First-principles data

D022 Al3Nb (I4/mmm, tetragonal) by DFT-LDA => density of states within about 0.4 eV of the Fermi energy 0.181 states/eV per atom
WSn3S5Se3 (Cm), P substituting for S (site 1 of 3), 1 in 10 by HSE06 hybrid DFT (remark: doubtful: the cell isn't fully relaxed) => density of states within about 0.4 eV of the Fermi energy 0.189 states/eV per atom